TiNb$_2$V$_3$N$_6$ (space group P1, triclinic), neutral vanadium monovacancy (site 3 of 3), relative to the pure elements, supercell of 36 atoms; SevenNet-l3i5 (machine-learned potential); defect formation enthalpy ΔH$_f$ 1.07 eV
Pt2NiAgCu8 (space group P2/m), neutral Ni-on-Pt antisite, 24-atom cell, from the pure elements; r2SCAN; defect formation enthalpy ΔH$_f$ 0.85 eV
Nb$_5$Ga$_2$Sb (space group I4/mcm, tetragonal), neutral niobium monovacancy (4-fold site), relative to the pure elements, supercell of 32 atoms; PBEsol; defect formation enthalpy ΔH$_f$ 2.82 eV
LiNiH3 (space group Pm-3m), neutral B interstitial, 40-atom cell, from the pure elements; PET-OMat-S (machine-learned potential); defect formation enthalpy ΔH$_f$ 2.69 eV
Sc$_6$Te$_2$Se (space group C2/m, monoclinic), neutral selenium interstitial, relative to the pure elements, supercell of 27 atoms; HSE06 (remark: doubtful: it includes the strain energy of another functional's geometry); defect formation enthalpy ΔH$_f$ -1.33 eV
Sc$_2$Au$_3$In (space group P$\bar{3}$m1, trigonal), neutral scandium-on-indium antisite defect, relative to the pure elements, supercell of 36 atoms; vdW-DF3-opt2 (remark: doubtful: it includes the strain energy of another functional's geometry); defect formation enthalpy ΔH$_f$ -0.74 eV
PdMoP2 (space group P63/mmc), neutral P interstitial, 32-atom cell, from the pure elements; r2SCAN+rVV10 (remark: doubtful: it includes the strain energy of another functional's geometry); defect formation enthalpy ΔH$_f$ 2.66 eV
In$_3$Al$_3$P$_2$As$_4$ (space group P3m1, trigonal), neutral indium-on-aluminum antisite defect (next to 4 P), relative to the pure elements, supercell of 48 atoms; PBEsol; defect formation enthalpy ΔH$_f$ 0.51 eV